Simulation summary

ordered NaZnSb$_{0.5}$As$_{0.5}$ [P$\bar{4}$m2] | DFT (PBEsol) | elastic constant C11 64.90 GPa | elastic constant C12 37.28 GPa | elastic constant C13 25.59 GPa | elastic constant C33 78.30 GPa | elastic constant C44 -1.79 GPa
CrFe$_5$Ni [R3m] | MACE-MPA-0 (machine-learned potential) | elastic constant C11 206.5 GPa | elastic constant C12 83.38 GPa | elastic constant C13 52.78 GPa | elastic constant C33 247.7 GPa | elastic constant C44 28.74 GPa
CsOsBr$_6$ [R$\bar{3}$m] | MACE-MPA-0 (machine-learned potential) | elastic constant C11 11.44 GPa | elastic constant C12 6.35 GPa | elastic constant C13 2.93 GPa | elastic constant C33 12.06 GPa | elastic constant C44 -1.84 GPa
Fe4Al [I4/m] | PET-OMat-S (machine-learned potential) | elastic constant C11 169.3 GPa | elastic constant C12 134.9 GPa | elastic constant C13 98.09 GPa | elastic constant C33 206.5 GPa | elastic constant C44 65.47 GPa
Hf$_3$Ta$_2$RuN$_6$ [P3m1] | SevenNet-l3i5 (machine-learned potential) | elastic constant C11 394.7 GPa | elastic constant C12 205.6 GPa | elastic constant C13 148.8 GPa | elastic constant C33 408.3 GPa | elastic constant C44 -300.8 GPa
ScWN$_3$ [R3c], cell parameters taken from YWN$_3$ | DFT (PBEsol) | elastic constant C11 296.1 GPa | elastic constant C12 135.3 GPa | elastic constant C13 81.12 GPa | elastic constant C33 190.6 GPa | elastic constant C44 -30.06 GPa
Zr$_4$Nb$_4$Mo [I4/mmm] | PET-OMat-S (machine-learned potential) | elastic constant C11 159.0 GPa | elastic constant C12 77.87 GPa | elastic constant C13 82.08 GPa | elastic constant C33 175.9 GPa | elastic constant C44 -2.04 GPa
TiPd$_3$SiGe [P$\bar{6}$m2] | MACE-MPA-0 (machine-learned potential) | elastic constant C11 -123.3 GPa | elastic constant C12 486.3 GPa | elastic constant C13 89.18 GPa | elastic constant C33 247.9 GPa | elastic constant C44 -5.13 GPa
PtIn$_3$ [I4/mmm] | vdW-DF-cx (remark: doubtful: the cell is unstable against strain in DFT) | elastic constant C11 70.15 GPa | elastic constant C12 88.50 GPa | elastic constant C13 68.07 GPa | elastic constant C33 107.8 GPa | elastic constant C44 -9.03 GPa
LiBaCoH$_6$ [F$\bar{4}$3m] | MACE-MPA-0 (machine-learned potential) (remark: doubtful: the cell is unstable against strain in DFT) | elastic constant C11 73.15 GPa | elastic constant C12 25.29 GPa | elastic constant C44 -21.97 GPa
MoAg$_4$ [I4/mmm] | PET-MAD-S 1.6 (machine-learned potential) | elastic constant C11 231.9 GPa | elastic constant C12 65.28 GPa | elastic constant C13 88.16 GPa | elastic constant C33 119.4 GPa | elastic constant C44 33.84 GPa
LuKO$_2$ [R$\bar{3}$m] | SevenNet-l3i5 (machine-learned potential) (remark: doubtful: the cell is unstable against strain in DFT) | elastic constant C11 172.7 GPa | elastic constant C12 53.05 GPa | elastic constant C13 22.28 GPa | elastic constant C33 245.7 GPa | elastic constant C44 -24.89 GPa
ZrCu$_2$Sb [P6$_3$/mmc] | DFT (PBEsol) (remark: doubtful: the cell is unstable against strain in DFT) | elastic constant C11 119.8 GPa | elastic constant C12 189.2 GPa | elastic constant C13 73.92 GPa | elastic constant C33 203.3 GPa | elastic constant C44 28.52 GPa
NaLiHgTe$_2$ [I$\bar{4}$m2] | PET-MAD-S 1.6 (machine-learned potential) (remark: doubtful: the cell is unstable against strain in DFT) | elastic constant C11 51.89 GPa | elastic constant C12 6.21 GPa | elastic constant C13 12.35 GPa | elastic constant C33 53.34 GPa | elastic constant C44 -11.37 GPa
HfSi$_5$N$_8$ [I$\bar{4}$] | PET-OMAD-S (machine-learned potential) (remark: doubtful: the cell is unstable against strain in DFT) | elastic constant C11 264.1 GPa | elastic constant C12 266.6 GPa | elastic constant C13 179.4 GPa | elastic constant C33 275.4 GPa | elastic constant C44 125.6 GPa
Sb3AlN2As2 [P3m1] | MACE-MPA-0 (machine-learned potential) (remark: doubtful: the cell is unstable against strain in DFT) | elastic constant C11 73.48 GPa | elastic constant C12 38.90 GPa | elastic constant C13 15.38 GPa | elastic constant C33 57.06 GPa | elastic constant C44 -11.11 GPa
Tl$_8$Al [I4/mmm], cell parameters taken from In$_8$Al | PET-OMat-S (machine-learned potential) | elastic constant C11 55.83 GPa | elastic constant C12 37.63 GPa | elastic constant C13 50.77 GPa | elastic constant C33 54.80 GPa | elastic constant C44 9.27 GPa
Zr$_3$Ir [Pm$\bar{3}$n], cell parameters taken from Nb$_3$Ir | MACE-MPA-0 (machine-learned potential) | elastic constant C11 253.5 GPa | elastic constant C12 199.2 GPa | elastic constant C44 -31.64 GPa
hexagonal zirconium(II) oxide | MACE-MPA-0 (machine-learned potential) | elastic constant C11 98.11 GPa | elastic constant C12 185.6 GPa | elastic constant C13 81.94 GPa | elastic constant C33 359.1 GPa | elastic constant C44 66.31 GPa
CaZnSSe [R3m] | DFT (PBEsol) (remark: doubtful: the cell is unstable against strain in DFT) | elastic constant C11 63.04 GPa | elastic constant C12 38.20 GPa | elastic constant C13 36.21 GPa | elastic constant C33 88.36 GPa | elastic constant C44 -5.48 GPa
CeCuO$_3$ [R$\bar{3}$c] | SevenNet-l3i5 (machine-learned potential) | elastic constant C11 -235.4 GPa | elastic constant C12 650.2 GPa | elastic constant C13 125.8 GPa | elastic constant C33 193.6 GPa | elastic constant C44 2.79 GPa
Ni2AgAl4 [R-3m] | EAM (force field) | elastic constant C11 93.93 GPa | elastic constant C12 99.25 GPa | elastic constant C13 85.10 GPa | elastic constant C33 105.5 GPa | elastic constant C44 32.52 GPa
NaScO$_2$ [R$\bar{3}$m] | B3LYP (remark: doubtful: the cell is unstable against strain in DFT) | elastic constant C11 202.8 GPa | elastic constant C12 55.76 GPa | elastic constant C13 29.27 GPa | elastic constant C33 294.5 GPa | elastic constant C44 -26.74 GPa
TaIrCu$_4$ [F$\bar{4}$3m] | SevenNet-l3i5 (machine-learned potential) | elastic constant C11 279.1 GPa | elastic constant C12 155.8 GPa | elastic constant C44 -56.24 GPa